crystal  symmetry  case  theory  remark  quadrupole coupling eQVzz/h of ¹⁷O [MHz]  net spin on the atom (in its Voronoi cell) [electrons]
α-aluminium oxide  -  Ge_Al–F_O pair, charge -1, spin 1/2, about C1 symmetry, nucleus: O with 4 Al at 1.87 to 1.98 Å, 2.89 Å from the atom with the most spin  r²SCAN on HSE06 geometries  this charge is never the stable one  2.46  0.058
monoclinic HfO2  P21/c  Bi on Hf's site, charge 0, spin 1/2, about C1 symmetry, nucleus: O with 3 Hf at 2.15 to 2.22 Å, 1 Bi at 2.26 Å and 1 O at 2.47 Å, 2.26 Å from the atom with the most spin  r²SCAN on HSE06 geometries  this charge is never the stable one  -2.19  0.131
baddeleyite (zirconium oxide)  -  Nb_Zr–Cl_O pair, charge 0, spin 1, on the O site with 3 Zr at a mean 2.09 Å, about C1 symmetry, nucleus: O with 3 Zr at 2.15 to 2.24 Å and 1 Nb at 2.24 Å, 2.24 Å from the atom with the most spin  r²SCAN on HSE06 geometries  -  -1.35  0.045
magnesia  -  Ti_Mg–Al_Mg pair, charge +1, spin 1, about C2v symmetry, nucleus: O with 6 Mg at 2.10 Å, 4.71 Å from the atom with the most spin, mean of 2 alike  r²SCAN on HSE06 geometries  -  0.14  0.001
zinc(II) oxide  -  Mg_Zn–Li_Zn pair, charge 0, spin 1/2, about Cs symmetry, nucleus: O with 3 Zn at 2.01 to 2.02 Å, with the most spin  r²SCAN on HSE06 geometries  -  -2.77  0.322
ordered Hf0.5Zr0.5O2  Pc, no. 7  Mn_Hf center, polar orthorhombic phase, Hf and Zr in alternate (001) planes, charge -2, spin 5/2, about C1 symmetry, nucleus: O with 1 Hf at 2.08 Å, 2 Zr at 2.11 to 2.20 Å and 1 Mn at 2.34 Å, 2.34 Å from the atom with the most spin  r²SCAN on HSE06 geometries  -  1.23  0.037